Simulation summary

We ran PBE+D3(BJ) on monoclinic Rb₃Ge₃Br₂ClI₆ (space group Cm) and found that its directionally averaged hole effective mass (harmonic mean) is 0.078 m0.
We ran DFT (PBE) on NaLiSc2F8 (space group P2/m) (remark: doubtful) and found that its directionally averaged hole effective mass (harmonic mean) is 2.797 m0.
When monoclinic GaInSe₂ (space group Pm) is calculated with PBE+D3(BJ), the directionally averaged hole effective mass (harmonic mean) is 0.153 m0.
We ran r2SCAN meta-GGA on monoclinic GaInO₃ (space group Cm) and found that its directionally averaged hole effective mass (harmonic mean) is 1.771 m0.
When Sc2AsPO8 (space group I-4m2) is calculated with DFT (PBEsol), the directionally averaged hole effective mass (harmonic mean) is 3.042 m0, the modulus of rigidity (Hill average) is 75.58 GPa, the Young's modulus (Voigt–Reuss–Hill average) is 195.9 GPa, the highest zone-center phonon frequency of the computed cell is 1029 cm⁻¹, the excess enthalpy over a mechanical mixture of I41/amd ScPO₄ and I41/amd ScAsO₄ is 6.302 meV atom⁻¹ and the Poisson's ratio νH in the Hill approximation is 0.296.
When a sheet of BiSbTe3 (space group C2/m) (1 layer) is calculated with GLLB-SC (remark: doubtful), the directionally averaged hole effective mass (harmonic mean) is 0.280 m0.
When NaLi3Nb4O12 (space group C2) is calculated with r2SCAN meta-GGA (remark: doubtful), the directionally averaged hole effective mass (harmonic mean) is 3.098 m0.
We ran LDA (VWN) on a 2D slab of rhombohedral Sb₂S₃ (space group R-3m) (2 ML) and found that its directionally averaged hole effective mass (harmonic mean) is 0.883 m0.
We ran DFT (PBE) on monoclinic Al₃GaMg₆O₁₂ (space group Cm) and found that its directionally averaged hole effective mass (harmonic mean) is 2.389 m0.
When Li4SiGeO6 (space group Cm) is calculated with DFT (PBE), the directionally averaged hole effective mass (harmonic mean) is 2.760 m0.
We ran GLLB-SC on a 2D slab of ScBiSb₂Se₂Te₄ and found that its directionally averaged hole effective mass (harmonic mean) is 0.820 m0.
When a 2D slab of monoclinic Ga₂SeS (space group Cm) (2 ML) is calculated with r2SCAN+D3(BJ) (remark: doubtful), the directionally averaged hole effective mass (harmonic mean) is 2.883 m0.
When Cu4Mn2SiGeS8 (space group Pm) is calculated with r2SCAN meta-GGA, the directionally averaged hole effective mass (harmonic mean) is 0.613 m0, the highest spin magnetic moment among all atomic sites is 4.338 μB and the excess enthalpy over a mechanical mixture of Pmn21 Cu₂MnGeS₄ and Pmn21 Cu₂MnSiS₄ is 0.726 meV atom⁻¹.
We ran DFT (PBEsol) on tetragonal WMoPb₂O₈ (space group I-4) and found that its directionally averaged hole effective mass (harmonic mean) is 1.358 m0 and its excess enthalpy over a mechanical mixture of I41/a PbWO₄ and I41/a PbMoO₄ is 0.192 meV atom⁻¹.
When Li3Al2GaO6 (space group C2/m) is calculated with DFT (PBEsol), the directionally averaged hole effective mass (harmonic mean) is 1.323 m0 and the excess enthalpy over a mechanical mixture of R-3m LiAlO₂ and R-3m LiGaO₂ is 7.521 meV atom⁻¹.
When a 2D slab of monoclinic MoW₃S₈ (space group Cm) (2 ML) is calculated with DFT-LDA, the directionally averaged hole effective mass (harmonic mean) is 0.865 m0.
We ran r2SCAN+D3(BJ)-ATM on a sheet of Sn4Se5S3 (space group Cm) (1 layer) and found that its directionally averaged hole effective mass (harmonic mean) is 0.426 m0.
When a 2D slab of hexagonal Ga₂TeSe (space group P6₃mc) (2 ML) is calculated with rev-vdW-DF2, the directionally averaged hole effective mass (harmonic mean) is 0.205 m0.
When Sn2Ge2TeSe3 (space group Cm) is calculated with DFT (PBE) (remark: doubtful), the directionally averaged hole effective mass (harmonic mean) is 0.207 m0.
We ran DFT (PBEsol) on a sheet of Zr2TiSnS8 and found that its directionally averaged hole effective mass (harmonic mean) is 0.334 m0.
We ran DFT (PBE) on monoclinic SnSiGe₂O₈ (space group P2/m) and found that its directionally averaged hole effective mass (harmonic mean) is 1.492 m0, its modulus of rigidity (Hill average) is 120.4 GPa, its Young's modulus (Voigt–Reuss–Hill average) is 302.8 GPa, its highest zone-center phonon frequency of the computed cell is 813.7 cm⁻¹ and its excess enthalpy over a mechanical mixture of P2/m SnSi₃O₈ and P2/m SnGe₃O₈ is 11.89 meV atom⁻¹.
When monoclinic Mo₃WSeS₅Te₂ (space group Pm) is calculated with PBE+D3(BJ), the directionally averaged hole effective mass (harmonic mean) is 2.405 m0 and the excess enthalpy over a mechanical mixture of Pm WMo₃Se₆Te₂ and Pm WMo₃S₆Te₂ is -6.483 meV atom⁻¹.
When InGaAl4P6 (space group P3m1) is calculated with DFT (PBE), the directionally averaged hole effective mass (harmonic mean) is 0.379 m0.
When 2H-SnS₂ is calculated with DFT-LDA, the directionally averaged hole effective mass (harmonic mean) is 0.610 m0.